crystal	space group	method	result
Zr6NiTe2	P-62m	r2SCAN	density of states at the Fermi energy including spin-orbit interaction 0.50 per eV per atom
La3Ag3Au2	P-62m	r2SCAN	electronic DOS at the Fermi energy 0.76 per eV per atom
Sc₄HfPt₅	P4/mmm	r2SCAN	wavelength of the reflectance dip 450 nm; reflectance R(λ_dip) 13 %
CrMnIrGa	F-43m	r2SCAN	electronic DOS at the Fermi energy 0.40 per eV per atom